DFT results

crystal, system, functional, result
CH3 adsorbed on Si-terminated MnP-type RhSi(011) (axes b < a < c) precovered with 20.2 Rh per nm², 1.58 nm² cell, rev-vdW-DF2, shortest C–Rh bond length between adsorbate and surface 2.01 Å; length of the C–H bond in the adsorbed state 1.10 Å
"C6H8 (1,3-cyclohexadiene) adsorbed on Rh(111) precovered by 7.9 CO per nm²", "1.01 nm² cell, chd: 1,3-cyclohexadiene", rev-vdW-DF2, shortest C–Rh bond length between adsorbate and surface 2.21 Å; shortest H–Rh bond length between adsorbate and surface 1.94 Å; longest C-C bond length in the adsorbate 1.52 Å; length of the C–H bond in the adsorbed state 1.15 Å